SrPdGa2Si in Imm2; r2SCAN; permittivity at 633 nm (ε1) 4.6; permittivity at 633 nm (ε2) 19
SrAg6Ge2 in P4/mmm; r2SCAN; permittivity at 633 nm (ε1) -7.1; permittivity at 633 nm (ε2) 15
MgAg6Al5 in Cmmm, No. 65; r2SCAN; permittivity at 633 nm (ε1) -19; permittivity at 633 nm (ε2) 17
Y4P3Te in P63/mmc, No. 194; r2SCAN; permittivity at 633 nm (ε1) 9.6; permittivity at 633 nm (ε2) 5.2
SmNi2As2 in I4/mmm; r2SCAN; permittivity at 633 nm (ε1) -1.1; permittivity at 633 nm (ε2) 16
YMgRhCu in F-43m, No. 216; r2SCAN; permittivity at 633 nm (ε1) -6.1; permittivity at 633 nm (ε2) 9.2
Sb3As in R-3m, No. 166; r2SCAN+rVV10; permittivity at 633 nm (ε1) -43; permittivity at 633 nm (ε2) 10
YZnAl2 in Cmcm; r2SCAN; permittivity at 633 nm (ε1) 1.9; permittivity at 633 nm (ε2) 23
TiNbCo in Cmcm, No. 63; r2SCAN; permittivity at 633 nm (ε1) 2.0; permittivity at 633 nm (ε2) 34
SrMgPt2Ge2 in P-3m1, No. 164; r2SCAN; permittivity at 633 nm (ε1) -3.9; permittivity at 633 nm (ε2) 8.2
Zr4C2BiP in P-6m2, No. 187; r2SCAN; permittivity at 633 nm (ε1) -0.72; permittivity at 633 nm (ε2) 17
Zr6RhPt in I4/mmm, No. 139; r2SCAN; permittivity at 633 nm (ε1) -13; permittivity at 633 nm (ε2) 26